## adsorbate-free Rh (111) facet, Ti atom (bonded to 4 Br, and to 4 Rh of the surface) of intact adsorbed TiBr4, coverage 1.01 per nm²
PBEsol ΔSCF on r2SCAN+rVV10 geometries results
remark: its lab check passed, but had no case like this; partly dissociated, with a bond stretched by over 18%; its calibration, in a metal, may not carry over; less sure for a transition metal in a compound
Ti 2p3/2 binding energy (referenced to the Fermi level, calibrated to one measured line): 454.61 eV

## (001)-oriented anatase TiO$_2$ after surface hydroxylation (4.7 × 10¹⁴ terminal OH groups/cm²), surface Ti atom (bonded to 5 O, and to F of the adsorbate; 1.5 Å below the adsorbate-free surface's top heavy atom) beside reacted HF (split into F (on Ti) and H (on O)), coverage 0.78 per nm²
HSE06 ΔSCF on r2SCAN+rVV10 geometries results
remark: its lab check passed, but had no case like this; the real surface's full reconstruction is left out; its calibration, in a metal, may not carry over; other products may be lower; less sure for a transition metal in a compound
E$_B$(Ti 2p3/2) (adsorbate-free surface E$_{vac}$ = 0, calibrated to one experimental line): 463.74 eV

## monoclinic HfO2(001) between TiN(111) electrodes, Ti atom (bonded to 3 N at 2.00 to 2.14 Å and 3 O at 2.03 to 2.17 Å; bonded to the added O; in the electrode's outer plane) at interstitial O (0.9 Å outside the electrode's outer plane) in a stack
r2SCAN ΔSCF results
remark: atoms' shifts narrowly missed their lab check; one small model of the interface
Ti 2p3/2 BE (vs. E$_F$, calibrated to one measured line): 455.02 eV
Ti 2p core-level shift relative to the mean binding energy inside the defect-free electrode: -0.19 eV

## bare Ir(111), Ti atom (bonded to 4 O, and to Ir of the surface) of intact adsorbed Ti(OMe)4, coverage 0.98 per nm²
PBEsol ΔSCF on r2SCAN+rVV10 geometries results
remark: its lab check passed, but had no case like this; its calibration, in a metal, may not carry over; less sure for a transition metal in a compound
Ti 2p3/2 binding energy (referenced to the Fermi level, calibrated to one measured line): 455.35 eV

## clean C54-TiSi$_2$(001) slab, Ti atom (bonded to 4 N, and to 2 Si of the surface) of intact adsorbed Ti(NMe2)4, coverage 0.64 per nm²
PBEsol ΔSCF on r2SCAN+rVV10 geometries results
remark: its lab check passed, but had no case like this; the thin slab distorts; the surface is metastable, as it has a lower form; partly dissociated, with a bond stretched by over 18%; its calibration, in a metal, may not carry over; less sure for a transition metal in a compound
Ti 2p3/2 binding energy (referenced to the Fermi level, calibrated to one measured line): 454.94 eV

## bare TiN(100) surface, surface Ti atom (bonded to 5 N, and to N of the adsorbate; 0.2 Å above the adsorbate-free surface's top heavy atom) beside the adsorbed product of the step NH3 → NH2* + H* (NH3 dissociates at a bond to H), coverage 0.86 per nm²
PBEsol ΔSCF on r2SCAN+rVV10 geometries results
remark: its lab check passed, but had no case like this; the program warned about the relaxation's electronic state; its calibration, in a metal, may not carry over; the product may have lower forms
Ti 2p3/2 binding energy (referenced to the Fermi level, calibrated to one measured line): 455.30 eV

## bare GaN(10$\bar{1}$0) surface, Ti atom (bonded to 4 N, and to N of the surface) of intact adsorbed Ti(NMe2)4, coverage 1.01 per nm²
r2SCAN ΔSCF on r2SCAN+rVV10 geometries results
remark: its lab check passed, but had no case like this; partly dissociated, with a bond stretched by over 18%; its calibration, in a metal, may not carry over; less sure, as electrons probably drifted into a level that the hole pulls down; less sure for a transition metal in a compound
E$_B$(Ti 2p3/2) (adsorbate-free surface E$_{vac}$ = 0, calibrated to one experimental line): 461.54 eV

## bare W(110), Ti atom (in Cl3Ti; bonded to 3 Cl, and to 4 W of the surface) of the adsorbed product of the step TiCl4 → TiCl3* + Cl*, coverage 0.88 per nm²
RPBE ΔSCF on r2SCAN+rVV10 geometries results
remark: its lab check passed, but had no case like this; its calibration, in a metal, may not carry over; the product may have lower forms; less sure for a transition metal in a compound
Ti 2p3/2 binding energy (referenced to the Fermi level, calibrated to one measured line): 454.66 eV